Computed values

an O vacancy with added F near the interface of amorphous SiO2 on amorphous InGaZnO4 (model 2), 2.1 Å into the amorphous InGaZnO4 from interface 2 by DFT (r2SCAN) (remark: one site in one model; a lower structure may be missing; not checked against measurements) → binding energy (positive if bound) relative to interstitial F 7.0 Å into the amorphous InGaZnO4 (Fermi level at the VBM of amorphous InGaZnO4) 1.11 eV